Calculated properties

Formula  Space group  Functional  Result
CCsO3Rb  C2/c  r2SCAN  distance between the nearest carbon and oxygen atoms 1.29 angstrom; distance between the nearest rubidium and oxygen atoms 2.84 angstrom; distance between the nearest cesium and oxygen atoms 3.12 angstrom
MnCo2Pt8  C2/m  r2SCAN  per-atom electron population of the occupied Mn(3d) states 5.5; normalized first moment of the occupied Mn 3d projected density of states about EF -2.88 eV; per-atom electron population of the occupied Co(3d) states 7.6; normalized first moment of the occupied Co 3d projected density of states about EF -2.80 eV; per-atom electron population of the occupied Pt(5d) states 9.0; normalized first moment of the occupied Pt 5d projected density of states about EF -3.50 eV